Computed values

With r²SCAN, we obtain for hexagonal hafnium tungsten carbide HfWC2 (P63/mmc) an elastic shear modulus of 224.4 GPa and a tensile modulus of 546 GPa.

Calculations on trigonal copper cobalt oxide Cu2Co3O5 (P3m1) with r²SCAN yield an elastic shear modulus of 68 GPa and a tensile modulus of 181 GPa.

With r²SCAN, we obtain for rhombohedral BCN (R-3m) an elastic shear modulus of 93 GPa and a tensile modulus of 224 GPa.

With PBEsol, we obtain for monoclinic MnP4Si2 (Cm) an elastic shear modulus of 81 GPa and a tensile modulus of 199 GPa.